Computed values

Compound & System & Method & Remark & E$_a$,rev (from adsorbed products) [eV] & Overall energy barrier including desorption (largest rise from any state to a subsequent one) [eV] \\
\hline
β-Si3N4(0001) with 6.0 NH2 and 6.0 NH per nm² & reaction N-H* + SiMe2Cl2 → N-SiMe2Cl* + HCl (first ligand exchange), 1.50 nm² cell & r2SCAN+rVV10 & this method missed its lab check on barriers; other bonds change too & 1.24 & 1.08 \\